Computed values

With HSE12, we obtain for MgCdZn₂ in I4/mmm (remark: doubtful) a mean Fermi velocity of 13.82 10⁵ m/s.
Calculations on CaZrCu2 in P4/mmm with HSE (remark: doubtful) yield a mean Fermi velocity of 3.411 10⁵ m/s.
With r2SCAN+rVV10, we obtain for TiIr in Pm3̄m (remark: doubtful) a mean Fermi velocity of 3.034 10⁵ m/s.
Calculations on Cu₃Cd in Pm3̄m (using the Au₃Cd cell parameters) with r²SCAN (remark: doubtful) yield a mean Fermi velocity of 10.75 10⁵ m/s.
Calculations on CuAg2Al in I4/mmm with optB88-vdW (remark: doubtful) yield a mean Fermi velocity of 12.24 10⁵ m/s.
With r²SCAN, we obtain for L12 Pt₃Pd (using the Pt₃Ag cell parameters) (remark: doubtful) a mean Fermi velocity of 2.801 10⁵ m/s.
Calculations on NiAs-type titanium(II) selenide in P6₃/mmc ((112̄0) in-plane biaxial strain of +2%) with r2SCAN+rVV10 (remark: doubtful) yield a mean Fermi velocity of 2.440 10⁵ m/s.
With GGA-PBEsol, we obtain for HfAuMg₂ in F4̄3m (remark: doubtful) a mean Fermi velocity of 4.960 10⁵ m/s.